First-principles data

- product complex of the vapor-phase ligand exchange Ni(C5H7O2)2 + SiCl4 → Ni(C5H7O2)Cl + SiCl3OC(CH3)(CHC(CH3)(O)), triplet; acac: acetylacetonate: ωB97X-D3(BJ) (remark: a ground state's spin is unsure) entropy at 298 K and 1 bar relative to the separated reactants -177.8 J/(mol K)
- SiO2(101) surface (α-cristobalite) bearing 4.9 OH/nm² as single silanols, reaction O-Mg(EtCp)* + O3 → O-Mg(EtCpO3)* (oxidant's insertion; following O-H* + Mg(EtCp)2 → O-Mg(EtCp)* + EtCpH; the grafted Mg is bonded to one O and one OH of the surface), in-plane supercell area 1.63 nm²: rev-vdW-DF2//r2SCAN+rVV10 (remark: not checked against measurements; one determinant describes ozone poorly) activation barrier (from the adsorbed state) 0.41 eV, transition-state energy (relative to the separated reactants) -0.16 eV, reverse barrier 0.92 eV
- bare CaO(100) surface, reaction Ca* + WCl6(g) → [1 W in Ca's place, with 4 Cl adsorbed]* + CaCl2(g) at a top Ca atom (originally bonded to 5 O), 1.37 nm² slab cell: rev-vdW-DF2//r2SCAN+rVV10 (remark: not checked against measurements) reaction energy of the conversion -4.92 eV
- Si(110) surface with all other sites capped by H, those unreacted Si-H bonds that were held in place (9 per cell) around the step Si2H6(g) → SiH3* + SiH3* (at two bonded surface atoms (bare Si and bare Ge)), 1.3 nm² per periodic cell: finite-field PBEsol (remark: not checked against measurements; each bond is taken as a local mode) summed infrared intensity of their stretches (before the step, field normal to the surface) 65 km/mol
- gaseous Si(OH)2(OEt)2, name: diethoxydihydroxysilane: G0W0@ωB97X-D3(BJ)//ωB97X-D3(BJ) binding energy of occupied level 7 (counted from the highest, with levels of like energy grouped) 13.7 eV, binding energy of occupied level 8 (counted from the highest, with levels of like energy grouped) 13.8 eV, binding energy of occupied level 9 (counted from the highest, with levels of like energy grouped) 14.1 eV, binding energy of occupied level 10 (counted from the highest, with levels of like energy grouped) 14.5 eV, binding energy of occupied level 11 (counted from the highest, with levels of like energy grouped) 15.0 eV, binding energy of occupied level 12 (counted from the highest, with levels of like energy grouped) 16.0 eV
- zinc-blende AlAs, Te_As-C_As associate, charge 0, Cs symmetry, local vibrational mode: the 2nd highest of 13 found about its light atoms: PBEsol at r2SCAN's lattice (remark: further local modes may be missing) harmonic wavenumber (64-site cell, one k-point) 618 cm-1
- amorphous SiO2 with one OH group per six Si atoms (Si36O75H6 model), one Cl2 molecule, guest in the most stable position of one cell, its centre 3.23 Å from the nearest atom of the empty glass, nearest guest–host pair Cl–H at 2.95 Å: rev-vdW-DF2 on r2SCAN+rVV10 geometries (remark: not checked against measurements; the glass is a bond-switching model) solution energy (from the free gas, negative if bound) -0.56 eV
- HCp adsorbed on the rhodium (100) surface: RPBE//rev-vdW-DF2 (remark: the same calculation in rev-vdW-DF2 missed its lab check) adsorption energy (negative if bound) -1.14 eV, formation energy (against CH4(g) and H2(g)) 5.36 eV
- Ag(111) surface carrying 13.9 adsorbed nitrogen atoms per nm², with no termination before adsorption, 0.86 nm² slab cell: r2SCAN+rVV10 (remark: a rebuilt layer, which a real surface needn't reach; the slab may be too thin) number of broken back bonds in the cell 3
- hydroxylated (111) surface of bixbyite-type In2O3, bearing 3.4 bridging OH groups per square nanometre, reaction OH* + H2S → SH* + H2O (surface group's replacement), in-plane supercell area 1.78 nm²: transition-state theory on r2SCAN+rVV10 (remark: not checked against measurements; a barrierless path may exist; the product isn't quite the equation's; the saddle may be that of another motion) log10 of the rate constant of crossing the barrier in s⁻¹ (from an intermediate, 100 °C) 9.7, log10 of the rate constant of crossing the barrier in s⁻¹ (from an intermediate, 200 °C) 10.3, log10 of the rate constant of crossing the barrier in s⁻¹ (from an intermediate, 300 °C) 10.6, log10 of the rate constant of crossing the barrier in s⁻¹ (from an intermediate, 400 °C) 10.8
- a-In-Zn-O (cation ratio In:Zn = 5:1), In atom (with a share of the trapped electrons; neighbours O at 2.19, 2.24, 2.28 and 2.38 Å; nearest metal In at 2.81 Å; 2.91 Å from the defect) at interstitial H (charge -1; as a hydroxyl; nearest metals Zn at 2.4 Å, In at 2.6 Å, In at 2.9 Å, In at 3.0 Å and In at 3.0 Å): r²SCAN (remark: a learned potential made the glass; the structure isn't a minimum in HSE06; it may ionize in a larger cell; metals trap two of the electrons, and in HSE06 such forms are almost never as stable as charge +1; includes a lasting rearrangement of the glass) gain of s electrons in the atom's sphere (relative to the same atom without the defect) 0.10
- BF3 adsorbate on the clean (100) surface of copper, molecularly adsorbed at 0.99 per nm²: r2SCAN+rVV10 net Bader charge on the adsorbate -0.07 e, work function change on adsorption -0.08 eV